DFT results

1. a free-standing (110) film of 6 cation layers cut from rutile (P42/mnm) TiO2, 2×1 cell, bare, doped with 1 Ce for Ti per 38 Å² cell, dopants in the outermost cation layer: one-shot HSE06 on r2SCAN+rVV10 orbitals and geometries (remark: not checked against measurements; the k-mesh can miss a band edge) ionization potential (IP) at the face nearest the dopants 6.55 eV, ionisation energy of the far face 8.32 eV
2. (0001)-cut slab of B4 (wurtzite, P63mc) AlN with 7 cationic layers and vacuum on both sides, 2×2 cell, 3 OH⁻ on the positive face and 3 H⁺ on the negative face, 1 La substituting Al per 33 Å² cell, dopants in the middle layers: one-shot HSE06 on r2SCAN+rVV10 orbitals and geometries (remark: not checked against measurements; sensitive to the arrangement of H; the k-mesh can miss a band edge) surface ionization energy at the positive end of the polarization 5.57 eV, ionisation energy at the polarisation's negative face 3.93 eV, electron affinity E_vac − E_C on the side with positive bound polarization charge 2.46 eV, electron affinity (EA) on the face with negative polarisation charge 0.82 eV, calculated band gap (counting any surface states) 3.11 eV
3. a free-standing (112) film of 8 cation layers cut from tetragonal (P42/nmc) HfO2, indexed on a 3.6 × 3.6 × 5.2 Å cell, at +3% biaxial strain, bare: one-shot HSE06 on r2SCAN+rVV10 orbitals and geometries (remark: this method missed its lab check; it may have no barrier to the lower form; only metastable; the k-mesh can miss a band edge) bulk-referenced ionization potential (average of the two surfaces) 7.01 eV
4. unsupported (010) nanosheet comprising 5 cationic layers of m-ZrO2 (P21/c), clean surface: r2SCAN+rVV10 (remark: the same calculation in HSE06 missed its lab check; the k-mesh can miss a band edge) bulk-referenced ionization potential (average of the two surfaces) 8.07 eV
5. (10-10)-cut slab of B4 (wurtzite, P63mc) AlN with 6 cationic layers and vacuum on both sides, bare 3×2 supercell of 92 Å² with 1 Ga substituting for Al, dopants in the surface cation layer: one-shot HSE06 on r2SCAN+rVV10 orbitals and geometries (remark: not checked against measurements; the k-mesh can miss a band edge) ionization potential (IP) at the face nearest the dopants 6.47 eV, ionisation energy of the far face 6.43 eV, electron affinity E_ea of the film face nearer the dopant atoms 2.54 eV, depth of the conduction band minimum below the vacuum level of the far face 2.50 eV, calculated band gap (counting any surface states) 3.93 eV
6. unsupported 6-cation-layer Hf0.5Zr0.5O2 (001) slab cleaved from the antipolar Pbca phase, indexed on a 10.0 × 5.2 × 5.1 Å cell, Hf and Zr in alternate planes, bare, doped with 2 N for O and 1 O vacancy per 53 Å² cell, dopants in the second cation layer: r2SCAN+rVV10 (remark: not checked against measurements; includes a lasting rearrangement of the host; includes a move of the O vacancy to the surface; the k-mesh can miss a band edge) ionization potential (IP) at the face nearest the dopants 7.40 eV, ionisation energy of the far face 6.82 eV, electron affinity E_ea of the film face nearer the dopant atoms 3.70 eV, depth of the conduction band minimum below the vacuum level of the far face 3.11 eV, calculated band gap (counting any surface states) 3.70 eV
7. unsupported (001) nanosheet comprising 6 cationic layers of m-Hf0.5Zr0.5O2 (P21/c), Hf and Zr in alternate planes, 2×1 cell, bare, doped with 2 Y for Hf and 1 O vacancy per 53 Å² cell, dopants in the middle layers: one-shot HSE06 on r2SCAN+rVV10 orbitals and geometries (remark: not checked against measurements; the k-mesh can miss a band edge) ionisation potential at the surface with the higher vacuum level before doping 8.73 eV, ionisation energy at the face with the lower vacuum level before doping 8.11 eV, electron affinity at the face with the higher pre-doping vacuum level 3.53 eV, EA of the face with the lower vacuum level before doping 2.91 eV, calculated band gap (counting any surface states) 5.20 eV
8. free-standing ZrO2 slab (parent phase: polar orthorhombic Pca21, orientation: (100), cation layers: 6), polar axis along c, 1×2 cell, no passivation, 1 Zr replaced by Nb and 1 O replaced by N per 51 Å² cell, dopants in the first cation layer: one-shot HSE06 on r2SCAN+rVV10 orbitals and geometries (remark: not checked against measurements; the k-mesh can miss a band edge) ionization potential (IP) at the face nearest the dopants 7.93 eV, ionisation energy of the far face 8.13 eV, electron affinity E_ea of the film face nearer the dopant atoms 3.36 eV, depth of the conduction band minimum below the vacuum level of the far face 3.57 eV, calculated band gap (counting any surface states) 4.57 eV
9. free-standing ZrO2 slab (parent phase: polar orthorhombic Pca21, orientation: (001), cation layers: 6), polarization along c, 1×2 surface cell, positive and negative polar surfaces bearing 2 OH⁻ and 2 H⁺ respectively, Ga-doped (2 on Zr sites, with 1 O vacancy, per 53 Å² cell), dopants in the surface cation layer on the negative side: one-shot HSE06 on r2SCAN+rVV10 orbitals and geometries (remark: not checked against measurements; sensitive to the arrangement of H; the k-mesh can miss a band edge) surface ionization energy at the positive end of the polarization 7.56 eV, ionisation energy at the polarisation's negative face 6.47 eV, electron affinity E_vac − E_C on the side with positive bound polarization charge 2.71 eV, electron affinity (EA) on the face with negative polarisation charge 1.62 eV, calculated band gap (counting any surface states) 4.85 eV
10. suspended 6-cation-layer-thick TiO2 membrane cut parallel to the (101) plane of anatase (I41/amd), 2×1 cell, bare faces, 1 tantalum in place of titanium and 1 nitrogen in place of oxygen per 39 Å² cell, dopants in the second cation layer: one-shot HSE06 on r2SCAN+rVV10 orbitals and geometries (remark: not checked against measurements; the k-mesh can miss a band edge) ionization potential (IP) at the face nearest the dopants 8.24 eV, ionisation energy of the far face 7.96 eV
11. unsupported (111) nanosheet comprising 6 cationic layers of m-ZrO2 (P21/c), yttrium doping in the second cation plane, 2 Y in place of Zr plus 1 O vacancy per 49 Å², bare surfaces: one-shot HSE06 on r2SCAN+rVV10 orbitals and geometries (remark: not checked against measurements; the k-mesh can miss a band edge) ionization potential (IP) at the face nearest the dopants 7.12 eV, ionisation energy of the far face 7.86 eV, electron affinity E_ea of the film face nearer the dopant atoms 2.20 eV, depth of the conduction band minimum below the vacuum level of the far face 2.94 eV, calculated band gap (counting any surface states) 4.92 eV
12. cubic MgO (100) slab model (rock salt, Fm-3m, 7 cation layers, no substrate), p(3×3), clean surfaces, 1 Ba on Mg sites per 79 Å², dopants in the central layers: one-shot HSE06 on r2SCAN+rVV10 orbitals and geometries (remark: not checked against measurements; the k-mesh can miss a band edge) mean ionization potential (IP) of the top and bottom surfaces 5.71 eV, electron affinity E_vac − E_C (avg. of both sides) 1.17 eV, calculated band gap (counting any surface states) 4.55 eV
13. t-ZrO2 (101) slab in vacuum (P42/nmc, 6 cation layers), indexed on a 3.6 × 3.6 × 5.2 Å cell, bare, doped with 1 La for Zr and 1 F for O per 45 Å² cell, dopants in the middle layers: r2SCAN+rVV10 (remark: not checked against measurements; the k-mesh can miss a band edge) surface ionization potential on the side where the vacuum level lies higher 7.16 eV, ionization energy of the surface with the lower vacuum level 6.94 eV, electron affinity (E_vac − E_C), higher-E_vac face 3.05 eV, lower-vacuum-level-side electron affinity 2.83 eV, calculated band gap (counting any surface states) 4.11 eV
14. free-standing ZrO2 slab (parent phase: polar orthorhombic Pca21, orientation: (100), cation layers: 6), 1 Mg_Zr (top cation layer) + 1 V_O per 1×2 cell, cell area 51 Å², clean slab, polar axis ∥ [001]: one-shot HSE06 on r2SCAN+rVV10 orbitals and geometries (remark: not checked against measurements; the doped film is only metastable; the k-mesh can miss a band edge) ionization potential (IP) at the face nearest the dopants 8.31 eV, ionisation energy of the far face 8.31 eV, electron affinity E_ea of the film face nearer the dopant atoms 3.12 eV, depth of the conduction band minimum below the vacuum level of the far face 3.12 eV, calculated band gap (counting any surface states) 5.19 eV
15. unsupported (-111) nanosheet comprising 6 cationic layers of m-Hf0.5Zr0.5O2 (P21/c), Hf and Zr in alternate planes, bare, doped with 1 Ca for Hf and 1 O vacancy per 44 Å² cell, dopants in the middle layers: one-shot HSE06 on r2SCAN+rVV10 orbitals and geometries (remark: not checked against measurements; the k-mesh can miss a band edge) surface ionization potential on the side where the vacuum level lies higher 7.60 eV, ionization energy of the surface with the lower vacuum level 7.46 eV, electron affinity (E_vac − E_C), higher-E_vac face 2.95 eV, lower-vacuum-level-side electron affinity 2.81 eV, calculated band gap (counting any surface states) 4.65 eV
16. free-standing TiO2(100) thin film (rutile, P42/mnm, 6 cation layers), 2×2 cell, 1 × (O → 2 Cl) on each face, 54 Å² cell: r2SCAN+rVV10 (remark: the same calculation in HSE06 missed its lab check; the k-mesh can miss a band edge) bulk-referenced ionization potential (average of the two surfaces) 8.05 eV